DFT results

*CH3C(CH)OH → *CH3C(CH)O + *H over Mo(110); optB88-vdW//rev-vdW-DF2 (remark: the same calculation in rev-vdW-DF2 missed its lab check); transition-state energy relative to the adsorbed reactant 0.51 eV
AlN(10-10), with one OH on each top Al and one H on each top N, reaction O-H* + HfCl4 → O-HfCl3* + HCl (first ligand exchange), 0.93 nm² cell; RPBE//r²SCAN+rVV10 (remark: not checked against measurements); adsorption energy before reaction (negative if bound) -0.61 eV
solid Ni(C6H14NO)2 (C6H14NO has SMILES CN(C)C(C)(C)C[O-]), molecular crystal, space group Pbca, 4 formula units per primitive cell; rev-vdW-DF2; average Ni–O bond length 1.856 Å; average Ni–N bond length 1.949 Å; closest intermolecular O···H contact 2.32 Å; shortest H···H contact between neighboring molecules 2.06 Å; closest intermolecular C···H contact 2.63 Å; closest intermolecular Ni···C contact 4.27 Å
hexagonal ruthenium (Ru) (P6_3/mmc), free-standing (10-10) slab, 1.17 nm thick,, 10 atomic layers, both faces Ru-terminated and cut 0.78 Å above the next layer, with 8.7 N atoms/nm² adsorbed in an ordered layer on the top face, 300 K, current along [1-210], by projection on atomic spheres; r2SCAN (remark: magnetic here, unlike the bulk, perhaps spuriously; functionals differ widely on its moments); relative contribution of adsorbed nitrogen to the ballistic conductance 1.8 %; fraction of the ballistic conductance carried by layer 1 from the top 9.8 %; fraction of the ballistic conductance carried by layer 2 from the top 9.7 %; fraction of the ballistic conductance carried by layer 3 from the top 10.4 %; fraction of the ballistic conductance carried by layer 4 from the top 9.0 %; fraction of the ballistic conductance carried by layer 5 from the top 9.2 %